Q: What does PBEsol give for ReCs3O4 (Imm2, No. 44)?
A: The theoretical HOMO-LUMO energy gap ΔEHL is 1.671 eV.

Q: What does PBEsol give for a neutral copper-on-tellurium antisite defect in ZnCu2SiSe3Te (Cm, No. 8) (simulation box of 32 atoms)?
A: The theoretical HOMO-LUMO energy gap ΔEHL is 0.000 eV.

Task: estimate the MS0 result for substitutional antimony on the selenium site in spinel magnesium indium selenide (3.12% Sb-doped) (remark: doubtful: the result may owe much to the strain of another method's geometry).
Answer: theoretical HOMO-LUMO energy gap ΔEHL 0.000 eV

Task: estimate the HSE06 result for P substituting for N (next to 4 Al) in WMoAl2N4 (P3m1) (1 in 16).
Answer: theoretical HOMO-LUMO energy gap ΔEHL 0.140 eV

Task: estimate the LDA result for the neutral mercury vacancy (site 1 of 4) in Hg4CdSe3Te2 (Cm, No. 8) (simulation box of 30 atoms).
Answer: theoretical HOMO-LUMO energy gap ΔEHL 0.000 eV

Task: estimate the AM05 result for a neutral native antimony interstitial in AlGa3In2Sb6 (Pm, No. 6) (simulation box of 24 atoms).
Answer: theoretical HOMO-LUMO energy gap ΔEHL 0.000 eV

Q: What does LDA give for substitutional germanium on the niobium site in niobium pentoxide (P-1, No. 2) (1/8 substitution)?
A: The theoretical HOMO-LUMO energy gap ΔEHL is 0.000 eV.

Task: estimate the PBEsol result for Hg substituting for In (site 3 of 5) in In5Ga2P3Sb4 (Cm) (1 in 15).
Answer: theoretical HOMO-LUMO energy gap ΔEHL 0.000 eV